DFT results

formula; space group; method; remark; result
Cs2ReF2I4; I4/mmm; r²SCAN; doubtful; hole mass (harmonic mean over directions) 3.437 m_e
AlIn2NiO6; No. 146; PBEsol+SOC; -; net moment 0.10 μB per atom
SnCoAu2; No. 123; LDA; -; energy of formation 0.20 eV per atom
Sc3N; No. 167; TPSS; -; density of states within about 0.2 eV of the Fermi level 1.337 states/eV per atom